Simulation summary

wurtzite GaN, Cd substitutional on Ga, charge 0, spin 1/2, about Cs symmetry, nucleus: Ga with 4 N at 1.94 to 1.95 Å, 3.52 Å from the atom with the most spin
functional: HSE06
remark: the isotropic part lacks core polarization
smallest-magnitude principal value of the ⁶⁹Ga hyperfine tensor: -14.3 MHz
⁶⁹Ga A-tensor eigenvalue of intermediate magnitude: -15.4 MHz
largest-magnitude principal value of the ⁶⁹Ga hyperfine tensor: -15.5 MHz